{"formula": "rhombohedral Ga3O6Sc", "sg": "R3", "xc": "HSE03", "remark": "doubtful: it includes the strain energy of another functional's geometry", "ΔH_mix relative to Sc2O3 (R-3c) and Ga2O3 (R-3c) [meV per atom]": 22.38}